Computed values

At the TM level, Mg2CdTeSe2 (Cc) shows an electron effective mass m* of 0.18 m_0. At the WC level, Cd<sub>5</sub>ZnS<sub>4</sub>Te<sub>2</sub> (P1, #1) shows an electron effective mass m* of 0.09 m_0. According to v2-sregTM, CaSrNCl (P6<sub>3</sub>mc, #186) has an electron effective mass m* of 0.73 m_0. At the HISS level, CdCu<sub>2</sub>SiSe<sub>2</sub>Te<sub>2</sub> (C2, #5) shows an electron effective mass m* of 0.15 m_0. According to HISS, calcium disulphide (Cmcm, #63) has an electron effective mass m* of 0.39 m_0. At the BEEF-vdW level, AlHgPSe (R3m, #160) shows an electron effective mass m* of 0.06 m_0. At the LDA level, Pb4ZnS5 (I4) (remark: doubtful) shows an electron effective mass m* of 0.23 m_0. At the r²SCAN level, Zn<sub>3</sub>PbSe<sub>2</sub>Te<sub>2</sub> (R3m, #160) shows an electron effective mass m* of 0.54 m_0. At the SOGGA level, Ba<sub>2</sub>CN<sub>2</sub>BrI (Cm, #8) (remark: doubtful) shows an electron effective mass m* of 1.00 m_0. According to PBEsol, BaHN (I4mm, #107) has an electron effective mass m* of 0.44 m_0. At the r²SCAN level, ordered LiGaSe<sub>0.5</sub>S<sub>0.5</sub>Te (P1, #1) (remark: doubtful) shows an electron effective mass m* of 0.30 m_0. According to rSCAN, Si<sub>3</sub>Ge<sub>2</sub>Sn (I-4m2, #119) has an electron effective mass m* of 0.28 m_0. According to r²SCAN+D3(BJ), Hf3S4Se2 (P31m) has an electron effective mass m* of 0.58 m_0. At the SCAN+rVV10 level, CdKSbBr<sub>5</sub>Cl (P1, #1) shows an electron effective mass m* of 1.02 m_0. According to OFR2, HfScLaBaO<sub>6</sub> (R3, #146) has an electron effective mass m* of 0.68 m_0. At the AM05 level, ordered Hf<sub>0.25</sub>Zr<sub>0.75</sub>IrAs (P-43m, #215) shows an electron effective mass m* of 0.08 m_0. At the EV93 level, Cd<sub>3</sub>Ca<sub>2</sub>SrO<sub>6</sub> (C2/m, #12) shows an electron effective mass m* of 0.31 m_0. At the r²SCAN level, InTlSe<sub>2</sub>O<sub>6</sub>F<sub>2</sub> (Pm, #6) shows an electron effective mass m* of 0.62 m_0. According to PBEsol, ordered SrS<sub>0.25</sub>Se<sub>0.75</sub> (Pmmm, #47) (remark: doubtful) has an electron effective mass m* of 0.38 m_0. According to PBEsol, ZnPtTaLi (F-43m, #216) has an electron effective mass m* of 0.33 m_0. According to r²SCAN+rVV10, BiGaSe (P2<sub>1</sub>/m, #11) (remark: doubtful) has an electron effective mass m* of 0.27 m_0. According to PBEsol, Ca2GaNbO6 (I4/m) (remark: doubtful) has an electron effective mass m* of 2.30 m_0. According to PBEsol, CdCu<sub>2</sub>O<sub>4</sub> (I4<sub>1</sub>/amd, #141) has an electron effective mass m* of 1.33 m_0. According to HSE06, Ba4MgTe5 (R-3m) has an electron effective mass m* of 0.38 m_0.